Computed values

Ca2Pd3Au4 (Fmmm) / r²SCAN / permittivity at 633 nm (ε1): -7.9 / permittivity at 633 nm (ε2): 19
C30H30N4O8 (P-1) / r2SCAN+rVV10 / hole mass (at 3° from a): 34 m_e
Sr2GaTeSe5 (Cmc2_1) / r2SCAN+rVV10 / electrons per atom (filled shells, Se 4p): 4.8 / band centre from the Fermi level (filled shells, Se 4p): -3.26 eV
C17H15NO4 (P1) / r2SCAN+rVV10 / shear modulus: 4.5 GPa / Young's modulus: 12.1 GPa / Poisson ratio: 0.35 / density: 1.46 g/cm³ / hydrostatic bulk modulus: 12.4 GPa / universal anisotropy index: 3.7